Formula; Space group; Functional; Compression modulus [GPa]
monoclinic CdMg2S2Se; Cm; PBEsol; 55
orthorhombic ZrSe5; Cmcm; SevenNet-l3i5+D3(BJ) (machine-learned potential); 27
monoclinic La5Ag4; C2/m; PET-OMat-S (machine-learned potential); 40
cubic Fe4Co8Si3Ge; Pm-3m; PET-OMat-S (machine-learned potential); 182